{"formula": "HfN", "sg": "Fm-3m", "case": "in tension along [100], other stresses relaxed", "xc": "r2SCAN", "Hf-N bond length (most elongated bond of this type) under a tensile strain of 0% [Å]": 2.261, "Hf-N bond length (most elongated bond of this type) under a tensile strain of 1% [Å]": 2.284, "Hf-N bond length (most elongated bond of this type) under a tensile strain of 2.5% [Å]": 2.318, "Hf-N bond length (most elongated bond of this type) under a tensile strain of 5% [Å]": 2.374, "Hf-N bond length (most elongated bond of this type) under a tensile strain of 7.5% [Å]": 2.431}